In₂Ga₃AlAs₆ (#25), neutral indium-on-aluminum antisite defect, 48-atom cell, chemical potentials of the pure elements
functional: r²SCAN+rVV10
remark: doubtful: it includes the strain energy of another functional's geometry
energy of formation: 0.50 eV

Ba₂La₂CoTe₂O₁₂ (#148), neutral cobalt-on-lanthanum antisite defect, 38-atom cell, chemical potentials of the pure elements
functional: r²SCAN
energy of formation: 9.36 eV

Sc₅PtPd₂ (#69), neutral palladium-on-platinum antisite defect, 32-atom cell, chemical potentials of the pure elements
functional: r²SCAN+SOC
remark: doubtful: it includes the strain energy of another functional's geometry
energy of formation: 1.15 eV

Hf2PdNiSi4 (Pm), neutral Ni-on-Pd antisite, 32-atom cell, from the pure elements
functional: r²SCAN+rVV10
energy of formation: 0.25 eV

PtCu₂Al (#123), neutral copper vacancy defect, 32-atom cell, chemical potentials of the pure elements
functional: GGA-PBEsol
energy of formation: 1.04 eV

Zr2Ni2Sn (P42/mnm), neutral Sn vacancy, 40-atom cell, from the pure elements
functional: LDA
remark: doubtful: it includes the strain energy of another functional's geometry
energy of formation: 3.70 eV

ordered InAs₀.₇₅Sb₀.₂₅ (#1), neutral oxygen at an interstitial site, 32-atom cell, chemical potentials of the pure elements
functional: MACE-MPA-0 (machine-learned potential)
energy of formation: -1.01 eV

In5Al3Sb8 (Cm), neutral Sb vacancy (site 5 of 8), 48-atom cell, from the pure elements
functional: GGA-PBEsol
remark: doubtful
energy of formation: 2.03 eV